Computed values

Crystal, Space group, System, Theory, Remark, Result
Hf3Zr3MnSn2, P31m, "neutral Mn-on-Zr antisite, 27-atom cell", HISS, -, DOS within ~0.4 eV of EF 0.533 states/eV per atom; spin polarization P close to the Fermi level 8.64 %; total spin moment ms of the cell 10.28 Bohr magnetons; largest local magnetic moment (spin contribution) 4.397 Bohr magnetons
HfSb2, I4/mcm, "Ti substituting for Hf, 1 in 8", HSE, -, DOS within ~0.4 eV of EF 0.230 states/eV per atom
CaIrNiP2, I-4m2, -, HSE, -, DOS within ~0.4 eV of EF 0.367 states/eV per atom
Zr4NbNi5Sn5, R3m, "Ge substituting for Sn (site 5 of 5), 1 in 15", r²SCAN, -, DOS within ~0.4 eV of EF 0.300 states/eV per atom
NbN, P-62m, "Ta substituting for Nb (3-fold site), 1 in 18", r²SCAN+SOC, -, DOS within ~0.4 eV of EF 0.137 states/eV per atom
Sc₂Zr₂BiAs, No. 107, -, r²SCAN+SOC, -, DOS within ~0.4 eV of EF 0.835 states/eV per atom
Cs₂NaYbCl₆, No. 225, "O incorporated on the Cl sublattice, 1 of 24 replaced", MS-PBEl, -, DOS within ~0.4 eV of EF 0.479 states/eV per atom
BaSrAu₃, No. 38, -, LDA, -, DOS within ~0.4 eV of EF 0.428 states/eV per atom
NbPd₆Sb, No. 123, -, r²SCAN+SOC, -, DOS within ~0.4 eV of EF 0.569 states/eV per atom
Nb₆Mo₅Rh, No. 71, -, HSE12, -, DOS within ~0.4 eV of EF 0.434 states/eV per atom
V₃Cr₅, No. 65, "Mn incorporated on the vanadium sublattice (site 1 of 2), 1 of 12 replaced", HISS, -, DOS within ~0.4 eV of EF 0.462 states/eV per atom
LaAlPb₂, No. 164, -, r²SCAN, doubtful: this method may have relaxed the cell to another structure than the given one, DOS within ~0.4 eV of EF 0.520 states/eV per atom